Simulation summary

At the r²SCAN with half a core hole level, an O atom (neighbours Ga at 1.92 Å (which has 4 O), Zn at 2.08 Å (4 O), Zn at 2.08 Å (4 O), In at 2.18 Å (5 O)) in amorphous InGaZnO₄ (quenched structure 4, no defects, broadening of 1 eV, energy axis shifted so the ZnO peak matches experiment) (remark: such values missed their lab check; a learned potential made the glass) shows an O K-edge onset energy (σ = 0.25 Mb) of 532.07 eV, a centre of gravity of the oxygen K-edge X-ray absorption spectrum over 528–548 eV of 538.74 eV and a photon energy at the only peak of the oxygen K-edge X-ray absorption spectrum of 536.6 eV.
At the r²SCAN on r²SCAN+rVV10 geometries level, intact adsorbed YCp3 on α-cristobalite SiO2(101) with 4.9 single silanols per nm² (coverage 0.61 per nm²) shows a vacuum level (VL) shift due to the adsorbate, referenced to the adsorbate-free surface of 0.01 eV.